{"formula": "Mo₂Ga₂C", "sg": "P6₃/mmc", "xc": "r²SCAN", "electron phonon coupling lambda": 0.30, "three lowest branches share of lambda [%]": 13, "superconducting temperature [K]": 0.00, "superconducting temperature anisotropic [K]": 0.00, "Sommerfeld coefficient with phonon enhancement [mJ/(K² mol of formula units)]": 5.3, "states of both spins at Fermi level [per eV per atom]": 0.35}
{"formula": "Sr₂Bi₃", "sg": "Pnna", "case": "mobile electrons", "xc": "r2SCAN+SOC", "remark": "The undoped crystal's own electrons and holes change the coefficient by 10 μV/K or more up to 10²¹ per cm³ at 300 K, up to 10²¹ at 600 K and up to 10²¹ at 900 K, and the second set's often at heavier doping and lower temperature too. Those values hang on the overlap, and on giving electrons and holes the same relaxation time. r2SCAN can close a real gap. HSE06 gives these bands no gap", "Seebeck coefficient at 300 K (doping 1e+18 per cm³) [μV/K]": -8, "Seebeck coefficient at 300 K (doping 1e+19 per cm³) [μV/K]": -8, "Seebeck coefficient at 300 K (doping 1e+20 per cm³) [μV/K]": -8, "Seebeck coefficient at 300 K (doping 1e+21 per cm³) [μV/K]": -6}